Cl3 Si1 (R$\bar{3}$) by HSE06+D3 -> energy at which optical absorption first reaches 10 per micrometre 6.542 eV, spectral reflectance at 589 nm 5.854 %, index of refraction at 589 nm 1.638, imaginary part of the refractive index at 589 nm 0.000, index of refraction at 193 nm 2.165, imaginary part of the refractive index at 193 nm 0.018
Ni1 Re1 Sn1 (P$\bar{4}$3m) by GGA-PBEsol -> calculated band gap E$_{g}$ 0.00 eV
Ge2 Mo3 V3 (Pmm2) by r²SCAN -> density of states within about 0.2 eV of the Fermi energy 0.396 states/eV per atom
Ag1 Cu3 Pb2 Te6 (P1), +1.5% uniaxial strain along [001] by GGA-PBEsol -> volume per atom 30.1 Å^3/atom
TiCr2 (Fd-3m), -1.2% uniaxial strain along [111] by PBEsol+DMFT -> calculated band gap E$_{g}$ 0.00 eV
Ni3 O7 Zn1 (R$\bar{3}$), +2% biaxial strain in the (0001) plane by r²SCAN -> average electron effective mass 1.67 m0
Hf1 Mo2 V8 W1 (P3m1), at 10 GPa by MACE-MPA-0 (machine-learned potential) -> volume per atom 14.0 Å^3/atom
Al5 Pt2 Ti1 (I4/mmm) by HSE -> density of states within about 0.2 eV of the Fermi energy 0.263 states/eV per atom
Al1 Co1 Nb1 Ru1 (F$\bar{4}$3m) by HSE (remark: doubtful: it includes the strain energy of another functional's geometry) -> E$_{form}$ -0.69 eV/atom
As1 Ga1 In3 Sb3 (Pm) by HSE (remark: doubtful: it includes the strain energy of another functional's geometry) -> E$_{form}$ -0.25 eV/atom
N1 Sc2 Y1 Zn1 (P4/mmm) by HSE -> E$_{form}$ -0.99 eV/atom
Cd1 Pt2 Sc1 (P4/mmm) by vdW-DF-cx -> volume per atom 17.1 Å^3/atom